Simulation summary

- calcite-type FeBO3 [R-3c], +2% uniaxial strain along [0001]: DFT-LDA maximum spin magnetic moment on a single atom 4.015 μ_B; vs observed: unstrained FeBO3 (R-3c): ordered moment = 4.7 μB (for Fe, 77 K)
- MgReF6 [R-3], at 10 GPa: r2SCAN meta-GGA (remark: doubtful: two programs disagree under PBEsol) maximum spin magnetic moment on a single atom 2.583 μ_B
- C₄H₁₀Br₂CuN₁₀ [P-1, triclinic]: HSEsol maximum spin magnetic moment on a single atom 0.640 μ_B
- Mg₂Sc₃MnS₈ [R-3m, rhombohedral], at a pressure of 1 GPa: HSE06 hybrid DFT maximum spin magnetic moment on a single atom 4.042 μ_B
- MnMoAs2 [Pmn21], spins up-down-up-down: DFT (PBEsol) maximum spin magnetic moment on a single atom 2.367 μ_B, energy relative to the ferromagnetically initialized state 166.9 meV per Mn atom, density of states within about 0.4 eV of the Fermi energy 0.797 states/eV per atom
- MnC₁₈N₅H₁₆O₄ [P-1, triclinic], +1.5% uniaxial deformation along [001]: mBEEF maximum spin magnetic moment on a single atom 3.668 μ_B
- Mn₂Cr₃GaS₈ [R-3m, rhombohedral]: HSE06 hybrid DFT (remark: not the ground state) maximum spin magnetic moment on a single atom 4.443 μ_B
- neptunyl difluoride (NpO₂F₂) [R-3m, rhombohedral], +2% uniaxial deformation along [11-20]: rVV10 maximum spin magnetic moment on a single atom 0.785 μ_B, strain energy per atom 2.311 meV/atom, uniaxial stress σ (positive in tension) 2.374 GPa
- CaCoS2O8 [C2/m], +0.5% uniaxial strain along [100]: r2SCAN meta-GGA maximum spin magnetic moment on a single atom 2.730 μ_B, strain energy per atom -0.016 meV/atom, uniaxial stress σ (positive in tension) 0.361 GPa
- copper trifluoride (CuF₃) [C2/m, monoclinic], strained +1.5% in shear between [010] and [001]: DFT-LDA (remark: doubtful: a missing or small moment may come from starting with too little spin, or none) maximum spin magnetic moment on a single atom 0.000 μ_B
- RbCrF₃ [C2/m, monoclinic]: HSE06 hybrid DFT maximum spin magnetic moment on a single atom 3.721 μ_B